DFT results

Tm4Pt17Al3 (Pmmm), element: Al
functional: r²SCAN
average Al 2p3/2 screening shift: 0.57 eV

TmRh4Al (I4/mmm, no. 139), element: Al
functional: r²SCAN
average Al 2p3/2 screening shift: 0.47 eV